Crystal	Space group	System	Theory	Remark	Result
Ba2P	I4/mmm	-	DFT-r2SCAN	-	electronic DOS in a window of about ±0.2 eV centered on the Fermi energy 0.550 states/eV per atom; G_H 16.61 GPa; VRH Young's modulus 41.79 GPa; stiffness matrix element C11 49.72 GPa; stiffness matrix element C12 7.61 GPa; stiffness matrix element C13 19.35 GPa
TaTiC2	Pmmn	-	DFT (LDA)	-	electronic DOS in a window of about ±0.2 eV centered on the Fermi energy 0.301 states/eV per atom
LaN2	C2/c	-	BLYP	-	electronic DOS in a window of about ±0.2 eV centered on the Fermi energy 0.591 states/eV per atom
TiSn2Se6	C2/m	-3% isotropic strain within the (001) plane	SCAN	-	electronic DOS in a window of about ±0.2 eV centered on the Fermi energy 0.196 states/eV per atom
Ta5Rh	C2/m	-	DFT (LDA)	-	electronic DOS in a window of about ±0.2 eV centered on the Fermi energy 0.596 states/eV per atom
HfZrSe3Te	P3m1	+1% isotropic strain within the (0001) plane	DFT-r2SCAN	-	electronic DOS in a window of about ±0.2 eV centered on the Fermi energy 0.110 states/eV per atom
AlB2-type WB2	P6/mmm	-	DFT-PBEsol	-	electronic DOS in a window of about ±0.2 eV centered on the Fermi energy 0.455 states/eV per atom; average band velocity magnitude at E_F 7.305 10⁵ m/s
L12 TiNi3	Pm-3m	-	DFT-HSE06	-	electronic DOS in a window of about ±0.2 eV centered on the Fermi energy 0.257 states/eV per atom; average band velocity magnitude at E_F 2.931 10⁵ m/s; G_H 100.6 GPa; VRH Young's modulus 260.5 GPa; stiffness matrix element C11 308.1 GPa; stiffness matrix element C12 163.8 GPa
MoSnS2Se2	P-6m2	-	MS2	-	electronic DOS in a window of about ±0.2 eV centered on the Fermi energy 0.311 states/eV per atom
SrPtSb	P-6m2	-	SCAN	-	electronic DOS in a window of about ±0.2 eV centered on the Fermi energy 0.470 states/eV per atom; average band velocity magnitude at E_F 6.437 10⁵ m/s
Ag4Pt2InAl	P-6m2	-	DFT-r2SCAN	doubtful	electronic DOS in a window of about ±0.2 eV centered on the Fermi energy 0.402 states/eV per atom
Ca2SiAl	Cmcm	at the lattice parameters of Ca2GaAl	DFT-PBEsol	-	electronic DOS in a window of about ±0.2 eV centered on the Fermi energy 0.560 states/eV per atom
Ba2V2Se2OF2	I4/mmm	-	DFT-PBEsol	not the ground state; doubtful: it relaxed to a cell whose proportions differ from the given one's by over 8%	electronic DOS in a window of about ±0.2 eV centered on the Fermi energy 0.446 states/eV per atom; spin polarisation in the vicinity of the Fermi level 16.00 %; G_H 47.00 GPa; VRH Young's modulus 118.0 GPa; stiffness matrix element C11 164.3 GPa; stiffness matrix element C12 54.84 GPa
Heusler YCu2In	Fm-3m	-	DFT-r2SCAN	-	electronic DOS in a window of about ±0.2 eV centered on the Fermi energy 0.330 states/eV per atom; average band velocity magnitude at E_F 6.930 10⁵ m/s
CuGeSbTe	R3m	-	HSE12s	-	electronic DOS in a window of about ±0.2 eV centered on the Fermi energy 0.092 states/eV per atom
ScZrPd6	P4/mmm	-	optB86b-vdW	-	electronic DOS in a window of about ±0.2 eV centered on the Fermi energy 0.331 states/eV per atom
Ir7Cu	Fm-3m	-	OFR2	doubtful	electronic DOS in a window of about ±0.2 eV centered on the Fermi energy 1.355 states/eV per atom
K2NaZnF6	Fm-3m	-	DFT-HSE06	doubtful: the average over energy may be far from the value at the Fermi level itself, and can even change the other way	electronic DOS in a window of about ±0.2 eV centered on the Fermi energy 0.792 states/eV per atom
full-Heusler VFe2Ga	-	-	DFT-PBEsol	-	electronic DOS in a window of about ±0.2 eV centered on the Fermi energy 0.145 states/eV per atom; average band velocity magnitude at E_F 2.117 10⁵ m/s
beta-magnesium silver antimonide	P4/nmm	+2.25% isotropic strain within the (100) plane	DFT-PBEsol	-	electronic DOS in a window of about ±0.2 eV centered on the Fermi energy 0.153 states/eV per atom; strain-induced change in total energy 6.592 meV/atom; average in-plane stress (σ_xx + σ_yy)/2 (tensile > 0) 2.212 GPa
A15 trivanadium silicide	-	[110] axis strained uniaxially by -3%	DFT-PBEsol	-	electronic DOS in a window of about ±0.2 eV centered on the Fermi energy 1.327 states/eV per atom; strain-induced change in total energy 3.431 meV/atom; uniaxial stress (tension positive) -4.918 GPa
SnWMoTe6	Cm	-	optB88-vdW	-	electronic DOS in a window of about ±0.2 eV centered on the Fermi energy 0.382 states/eV per atom
Zr3NbC2N2	P-6m2	-	r2SCAN+D3(BJ)-ATM	-	electronic DOS in a window of about ±0.2 eV centered on the Fermi energy 0.354 states/eV per atom
Au3Ga2B	Pmm2	-	HISS+SOC	-	electronic DOS in a window of about ±0.2 eV centered on the Fermi energy 0.208 states/eV per atom
MgAgSe2O6	C2/m	[100] axis strained uniaxially by +2.4%	DFT-HSE06	-	electronic DOS in a window of about ±0.2 eV centered on the Fermi energy 0.161 states/eV per atom; strain-induced change in total energy 0.754 meV/atom; uniaxial stress (tension positive) 0.686 GPa
HfTiW	Imma	-	DFT-HSE06	-	electronic DOS in a window of about ±0.2 eV centered on the Fermi energy 1.307 states/eV per atom
TlIrTe2	P-3m1	-	LDA+SOC	-	electronic DOS in a window of about ±0.2 eV centered on the Fermi energy 0.326 states/eV per atom; average band velocity magnitude at E_F 4.796 10⁵ m/s
Cu2VS4	P-42m	-	rVV10	-	electronic DOS in a window of about ±0.2 eV centered on the Fermi energy 0.811 states/eV per atom; G_H 11.42 GPa; VRH Young's modulus 30.31 GPa; stiffness matrix element C11 94.37 GPa; stiffness matrix element C12 14.62 GPa; stiffness matrix element C13 13.75 GPa
1T-palladium diselenide	P-3m1	[0001] axis strained uniaxially by +1%	SCAN	-	electronic DOS in a window of about ±0.2 eV centered on the Fermi energy 0.358 states/eV per atom; average band velocity magnitude at E_F 4.846 10⁵ m/s
Zr3O	P6322	-	DFT (LDA)	-	electronic DOS in a window of about ±0.2 eV centered on the Fermi energy 0.731 states/eV per atom
C15 TiCr2	-	under +3.38% shear between [001] and [110]	DFT-HSE06	-	electronic DOS in a window of about ±0.2 eV centered on the Fermi energy 0.337 states/eV per atom; strain-induced change in total energy 4.428 meV/atom; shearing stress 3.290 GPa
RuPdZn2	P4/mmm	-	LDA (VWN)+SOC	-	electronic DOS in a window of about ±0.2 eV centered on the Fermi energy 0.879 states/eV per atom; average band velocity magnitude at E_F 3.268 10⁵ m/s